Calculated properties

Calculations on a neutral missing silicon atom (VSi) in Ge3Si2C3 (Fmm2, no. 42) (64-atom cell, from the pure elements) with MACE-MPA-0 (machine-learned potential) yield an E_form of 1.4 eV.